Computed values

According to DFT-r2SCAN, the (111) surface of β-Y2Si2O7 (space group C2/m) (ending in O over YO, from the bulk band edges) has an EA of 1.15 eV.
At the DFT-r2SCAN level, the (10-1) AgAsSe surface (space group P2_1) (terminated by Ag over AsSe) shows a surface energy of 0.10 J/m^2.
According to r2SCAN with HSE06 band edges, the hydrogen interstitial in calcium aluminum sulfide (CaAl4S7) (space group Pmn2_1) has a (-/+) transition level above the valence band of 2.46 eV and a (-/+) transition level below the conduction band of 2.06 eV.
According to DFT-r2SCAN, interstitial vanadium diffusion in 4H-carborundum (space group P6_3mc) (charge state +2, unpaired electrons: 3) has a migration energy for two-dimensional diffusion in the (0 0 1) plane of 3.33 eV and an upper bound for the barrier height of long-range 3-D migration of 4.13 eV.